Simulation summary

DD-r2SCAN run on monoclinic hafnium dioxide [P21/c], substitutional Ag impurity at the Hf site, total magnetization (μB): 1 for q = -2, 0 for q = -3 (remark: such values missed their lab check) finished: vertical emission energy if radiative (electron capture at charge -2) = 1.86 eV, vertical photoionization energy (electron release from charge -3) = 4.31 eV